Simulation summary

With DFT (r2SCAN), we obtain for Zn<sub>2</sub>Cd<sub>3</sub>SSe<sub>4</sub> (Imm2, No. 44) (+1.5% biaxial strain in (001), no Poisson relaxation) a calculated lowest direct bandgap of 1.275 eV.
Calculations on alpha-krypton difluoride (I4/mmm, No. 139) (at p = 6 GPa) with SevenNet-0+D3(BJ) (machine-learned potential) (remark: without LO-TO splitting) yield an ω<sub>max</sub>(Γ) of 480 cm⁻¹.